Calculated properties

ScCl3* + Al* → ScCl2* + AlCl* on the Al/Sc-terminated Al3Sc(111) surface was studied in rev-vdW-DF2, where its d(Sc–Cl) at the transition state for the bond being cleaved equals 4.55 Å, its Cl–Al distance in the transition state, forming bond equals 2.20 Å, its absolute value of the transition-state imaginary frequency, frozen slab equals 47 cm⁻¹, its Q_ads^TS (Bader, net) equals -0.31 e and its zero-point energy contribution to the forward activation barrier equals 0.00 eV.